[r2SCAN+rVV10] Pb₃Si₃Ge₂ [Pmm2, No. 25] (remark: doubtful: it includes the strain energy of another functional's geometry): energy of mixing from Pb3Ge5 and Pb3Si5 in the Pmm2 structure = 19.46 meV/atom